Computed values

Crystal; Case; Functional; Remark; Result
amorphous ternary oxide containing gallium and zinc in a mole ratio of 1 to 5; "O atom (bonded to 1 Ga and 2 Zn; 3.09 Å from the defect) at an O vacancy (charge +2; the missing O was bonded to 1 Ga and 2 Zn; nearest metals Zn at 2.3 Å, Zn at 2.6 Å, Zn at 2.7 Å, Zn at 2.7 Å and Ga at 3.1 Å)"; r2SCAN; "such values missed their lab check; a learned potential made the glass; includes a lasting rearrangement of the glass; the sign means little, as η is near 1"; "oxygen-17 quadrupolar coupling C_Q -3.66 MHz; ηQ 0.94"
a-InGaZnO₄ cooled at a rate of 270 × 10¹² K/s; "O atom (bonded to 1 In and 3 Zn; 3.31 Å from the defect) at an O vacancy holding two H (charge +2; as one H on metal and a hydroxyl; the missing O was bonded to 1 In, 1 Ga and 2 Zn; nearest metals Ga at 1.8 Å, In at 2.1 Å, Zn at 2.4 Å, Zn at 2.5 Å and In at 3.5 Å)"; r2SCAN; "such values missed their lab check; a learned potential made the glass"; "oxygen-17 quadrupolar coupling C_Q 2.69 MHz; ηQ 0.74"
a-In–Ga–Zn–O with cation ratio In:Ga:Zn = 10:1:1; "O atom (of a hydroxyl; neighbours In at 2.15 Å (which has 5 O), In at 2.17 Å (6 O), In at 2.35 Å (5 O); H at 0.986 Å; 0.99 Å from the defect) at interstitial H (charge -1; as a hydroxyl; nearest metals In at 2.4 Å, In at 2.5 Å, In at 2.6 Å, In at 2.7 Å and In at 2.9 Å)"; HSE06 on r²SCAN geometries; "such values missed their lab check; a learned potential made the glass; the structure isn't a minimum in HSE06; it may ionize in a larger cell; metals trap two of the electrons, and in HSE06 such forms are almost never as stable as charge +1; includes a lasting rearrangement of the glass"; "oxygen-17 quadrupolar coupling C_Q -5.21 MHz; ηQ 0.35"
a-In–Ga–Zn–O with cation ratio In:Ga:Zn = 4:2:3; "O atom (bonded to 2 In and 1 Ga; to 1 In, 1 Ga and 1 Zn without the defect; 1.60 Å from the defect) at interstitial H (charge -1; as a hydroxyl; nearest metals In at 2.3 Å, In at 2.5 Å, Zn at 2.5 Å, In at 2.6 Å and In at 2.8 Å)"; LAK on r²SCAN geometries; "such values missed their lab check; a learned potential made the glass; metals trap two of the electrons, and in HSE06 such forms are almost never as stable as charge +1; the sign means little, as η is near 1"; oxygen-17 quadrupolar coupling C_Q -3.25 MHz